- Ba2LaNbO6 in C2/m, +2% uniaxial strain along [100]: r2SCAN meta-GGA E_strained − E_unstrained 3.074 meV per atom, uniaxial normal stress (compression negative) 2.985 GPa
- ZnBiI in Cmcm, +1.6% uniaxial strain along [001]: BEEF-vdW E_strained − E_unstrained 0.906 meV per atom, uniaxial normal stress (compression negative) 0.476 GPa
- GaAlSSe2 in Cc, #9, -4.5% biaxial strain in the (001) plane: PET-MAD-S 1.6 (machine-learned potential) E_strained − E_unstrained 31.71 meV per atom, average in-plane stress (tensile positive) -5.275 GPa
- In6WO12 in R-3, #148, -1.5% biaxial strain in the (0001) plane: r2SCAN meta-GGA E_strained − E_unstrained 4.903 meV per atom, average in-plane stress (tensile positive) -4.353 GPa